Computed values

Formula & Case & Method & Remark & log10 of the ratio of the uptake rate on W(110) to that on SiO$_2$ at 150 °C & log10 of the ratio of the uptake rate on W(110) to that on SiO$_2$ at 250 °C & log10 of the ratio of the uptake rate on W(110) to that on SiO$_2$ at 350 °C \\
\hline
W(110) (clean) vs. a-SiO$_2$ (4.1 OH nm⁻²) & initial uptake of (cyclopentadienyl)tris(dimethylamido)hafnium after the inhibitor 1,3-dimethylimidazol-2-ylidene (100 Pa; a layer with a one-molecule gap in each cell wherever it stays, which leaves SiO2 with none), precursor pressure of 10 Pa & transition-state theory on rev-vdW-DF2//r2SCAN+rVV10 (no better than guessing on published processes) & this method missed its lab check on sticking probabilities; first steps on ideal surfaces, not a film's selectivity; one patch of a glass that a learned potential made; the slab has a lower form; this approach missed its lab check on selectivity; uptake on SiO2 may be too high; uptake on W(110) is rough & -5.1 & -6.2 & -6.9 \\